DFT results

Hf2Te in C2/m, monoclinic was studied in DFT-PBEsol, where its density of states within about 0.4 eV of the Fermi level equals 0.741 states/eV per atom.

Within WC, CdZn4SSe4 in I-4m2 (remark: doubtful: it includes the strain energy of another functional's geometry) is found to have an energy of formation of -0.7 eV/atom.

Co3RuAl2 in Cm, monoclinic was studied in DFT-PBEsol, where its net moment equals 0.2 μB/atom.

Cd3PtGa3Ge2 in P-62m, hexagonal (at 6 GPa) was studied in MS-B86bl, where its volume equals 18 Å³/atom.

BaTl2Se2O8 in R-3m was studied in r²SCAN+rVV10, where its energy of formation equals -1.4 eV/atom.

Within BEEF-vdW, HfZr3SnO10 in R3m, rhombohedral (remark: doubtful: it includes the strain energy of another functional's geometry) is found to have an energy of formation of -3.0 eV/atom.

Mo5Ag3 in Cmm2, orthorhombic was studied in r²SCAN+SOC (remark: doubtful: it includes the strain energy of another functional's geometry), where its energy of formation equals 0.3 eV/atom.

Hf4Si2CP in P-3m1, trigonal was studied in SOGGA, where its volume equals 16 Å³/atom.